CdF2 in P42/mnm | r2SCAN+rVV10 (remark: doubtful: it includes the strain energy of another functional's geometry) | E_form: -2.45 eV atom⁻¹; vs observed: CdF2 (C1 (fluorite), Fm-3m): formation enthalpy = -700.4 kJ/mol (298.15 K)
WMo3N4 in P-6m2 | PBE | volume: 10.1 A^3/atom
Ga2AlNP2 in Imm2, no. 44 | PBE+D3(BJ) (remark: without LO-TO splitting) | highest phonon wavenumber at q = 0 (without LO–TO splitting): 532 cm-1
SnSSe in P3m1, no. 156, P3m1 ordering, 10% unlike pairs | PBEsol+D3(BJ) (remark: doubtful: it includes the strain energy of another functional's geometry) | total energy minus that of the P3m1 configuration in which 20% of pairs are unlike: -0.140 meV atom⁻¹